DFT results

InGaZnO4 (amorphous, low density, 5.24 g/cm³), O atom (bonded to 2 Ga and 1 Zn at 1.83 to 2.03 Å), defect-free, quenched sample 4 | DFT-r2SCAN (remark: such values missed their lab check; a learned potential made the glass; the sign means little, as η is near 1) | ¹⁷O QCC (C_Q): -4.06 MHz | η (EFG): 0.93